First-principles data

At the r2SCAN+U level, a neutral O monovacancy in Ba₂CoSbO₆ in Amm2 shows a change of the net moment by a vacancy of 2 μB.

At the hybrid DFT (HSE06) level, PbTa₂N₂Cl₆ in C2/m shows a calculated least direct gap of 3.39 eV and a calculated band gap with spin-orbit coupling of 3.21 eV.

At the r2SCAN+rVV10 level, CaC₆ in R3̄m shows a volume of 10 Å³ per atom.

According to DFT (r2SCAN), NaLa₂Zr₃ in P3̄m1 has a density of 5.55 g/cm³, a cohesive energy of 4.18 eV/atom and a states at Fermi level of 1.096 per eV per atom.